{"formula": "Zr2VN3", "sg": "P-3m1", "xc": "DFT (PBEsol)", "remark": "doubtful", "E_f [eV atom⁻¹]": -1.65}